Simulation summary

r2SCAN predicts that Zn<sub>3</sub>Ca<sub>4</sub>F<sub>14</sub> (space group P-62m) has a linear pressure coefficient of E<sub>g</sub> of 37.6 meV/GPa, a calculated volumetric deformation potential of the energy gap of -3.64 eV, a calculated derivative of the smallest direct gap with respect to ln V of -3.92 eV and a bulk modulus of 96.7 GPa.